DFT results

DFT-r2SCAN gives Ta2TiWN2 [P21/m] a density of states within about 0.4 eV of the Fermi level of 0.424 states/eV per atom.
SOGGA11 predicts that cubic Zr$_{4}$Fe$_{7}$Ge$_{6}$ [Im$\bar{3}$m, #229] (remark: doubtful) has a density of states within about 0.4 eV of the Fermi level of 0.900 states/eV per atom, a spin polarisation near the Fermi level of -27.58 % and a largest spin moment on one atom of 1.240 μB.
DFT-PBEsol gives tetragonal V$_{2}$GaS$_{4}$ [I4$_{1}$/amd, #141] (uniaxially strained by +1% along [110]) a density of states within about 0.4 eV of the Fermi level of 0.622 states/eV per atom, a largest spin moment on one atom of 1.805 μB, an energy relative to the unstrained cell of 0.546 meV/atom and a uniaxial stress, positive in tension of 0.761 GPa.
r2SCAN+D3(BJ)-ATM+SOC predicts that AgPtB [P-3m1] (-3% uniaxial strain along [11-20]) (remark: doubtful: the cells may differ in a second way, such as a distortion that only some of them made, so their differences needn't come from the stated change) has a density of states within about 0.4 eV of the Fermi level of 0.351 states/eV per atom.
DFT-r2SCAN gives ZrTiVN4 [Cmc21] a density of states within about 0.4 eV of the Fermi level of 0.294 states/eV per atom.
DFT-PBEsol gives tetragonal Ba$_{4}$Zr$_{3}$Te$_{10}$ [I4/mmm, #139] a density of states within about 0.4 eV of the Fermi level of 0.236 states/eV per atom.
DFT (LDA) gives ZrBi2 [Pnma] a density of states within about 0.4 eV of the Fermi level of 0.384 states/eV per atom.
r2SCAN+SOC predicts that orthorhombic La$_{2}$BiTe [Cmme, #67] (ε$_{biax}$ = +1.5% in the (001) plane, all other strains zero) has a density of states within about 0.4 eV of the Fermi level of 0.545 states/eV per atom.
MVS predicts that trigonal HfZr$_{3}$STe$_{7}$ [P3m1, #156] (biaxially strained by +1.6% in the (0001) plane) has a density of states within about 0.4 eV of the Fermi level of 0.152 states/eV per atom.
DFT-PBEsol gives Ni2AuCuIn8 [P422] a density of states within about 0.4 eV of the Fermi level of 0.421 states/eV per atom.
DFT-HSE06 predicts that triclinic Sn$_{4}$PbAs$_{2}$ [P1, #1] has a density of states within about 0.4 eV of the Fermi level of 0.181 states/eV per atom.
DFT-PBEsol predicts that rhombohedral MnRu$_{2}$Li [R$\bar{3}$m, #166] (at 9 GPa) has a density of states within about 0.4 eV of the Fermi level of 0.985 states/eV per atom and a largest spin moment on one atom of 1.240 μB.
DFT-r2SCAN predicts that Co2PdSe4 [P1] (P1 order) has a density of states within about 0.4 eV of the Fermi level of 0.492 states/eV per atom and an energy relative to the C2/m order of 31.83 meV/atom.
TASK predicts that TcPdO4 [P21/c] (+3% biaxial strain in the (001) plane, other dimensions held) has a density of states within about 0.4 eV of the Fermi level of 0.528 states/eV per atom.
DFT-PBEsol predicts that cubic CuCr$_{5}$Se$_{8}$ [F$\bar{4}$3m, #216] (biaxially strained by -1.2% in the (001) plane) has a density of states within about 0.4 eV of the Fermi level of 0.300 states/eV per atom, a spin polarisation near the Fermi level of 90.25 %, a largest spin moment on one atom of 3.287 μB, an energy relative to the unstrained cell of 1.630 meV/atom and a mean in-plane stress, positive in tension of -1.081 GPa.
DFT (LDA) gives monoclinic MoSn$_{3}$S$_{6}$Se$_{2}$ [C2/m, #12] (at 3 GPa) a density of states within about 0.4 eV of the Fermi level of 0.531 states/eV per atom.